First-principles data

When SrPbRu₂O₆ in I4̄2m (ε_biax = -1% in the (110) plane) is calculated with WC, the magnetic moment is 0.26 μB per atom.